First-principles data

We ran PBEsol on the As(P) defect (3-fold site) in trigonal RhNiP (#157) (substituted fraction x = 1/9) and found that its mean density of states in a window of roughly ±0.4 eV centred on E_F is 0.452 states/eV per atom.
We ran SCAN on the (100) surface of CsThS2F (P21/m) (7.9 Å film) and found that its EA is 2.01 eV.
We ran r2SCAN on the (11-20) facet of trigonal ordered In0.5Ga0.5P0.5Sb0.5 (#156) (film thickness 8.4 Å) and found that its ionization potential is 5.02 eV.
We ran MACE-MPA-0 (machine-learned potential) on Pb3SSe2 (P-3m1) and found that its V/N is 29.2 Å³ per atom.
When the (110) facet of cubic KNa2P (#225) (film thickness 7.6 Å) is calculated with vdW-DF-cx, the theoretical direct gap E_g,dir is 0.175 eV.
When the (110) surface of CsCl-type CsH (Pm-3m) (7.9 Å film) is calculated with PBEsol, the ionization potential is 2.78 eV.
When the (101) facet of tetragonal V2Sn (#139) (film thickness 6.1 Å) is calculated with r2SCAN, the mean nearest-neighbour distance is 2.485 Å, the distance between the top and bottom atomic planes of the slab is 4.431 Å and the shortest interatomic distance is 2.403 Å.
When I substituting for Te (site 2 of 2) in La6GeTe3S2 (C2/m) (1 in 9) is calculated with SCAN+rVV10 (remark: doubtful: it includes the strain energy of another functional's geometry), the energy of substitution is 0.49 eV.
When a (110) film of AuAg8 (about 12 Å thick ({100} on the underlying cubic axes), with Cu for the outermost Ag) is calculated with vdW-DF2, the mean density of states in a window of roughly ±0.2 eV centred on E_F is 0.297 states/eV per atom.
We ran r2SCAN+SOC on a neutral Bi vacancy (site 3 of 3) in Ba2CaPd3Bi4 (P-4m2) (30-atom cell) and found that its mean density of states in a window of roughly ±0.4 eV centred on E_F is 0.441 states/eV per atom.
We ran HSE03 on La6AgGa (C2/m) and found that its mean density of states in a window of roughly ±0.4 eV centred on E_F is 1.125 states/eV per atom.
We ran PBEsol+D3(BJ) on tetragonal CsIBrF (#139) and found that its conduction-band effective mass is 0.38 m0.
When the (010) facet of orthorhombic Ta2WMo2 (#42) (film thickness 4.6 Å) is calculated with PBEsol, the work function Φ is 4.67 eV.
When the Co(Fe) defect in tetragonal FeAl3Si2 (#108) (substituted fraction x = 1/4) is calculated with r2SCAN (remark: doubtful), the energy of substitution is -0.21 eV.
We ran r2SCAN+SOC on GeSi9C2 (Pmm2) and found that its mean density of states in a window of roughly ±0.4 eV centred on E_F is 0.043 states/eV per atom.
When a vanadium dopant on a copper site in wurtzite-stannite Cu2ZnGeS4 (substituted fraction x = 1/8) is calculated with WC (remark: doubtful: the moment doesn't fit the electron count, so bands are partly filled on this k-mesh), the net spin magnetization integrated over the cell is 3.828 μB and the largest on-site spin moment is 2.350 μB.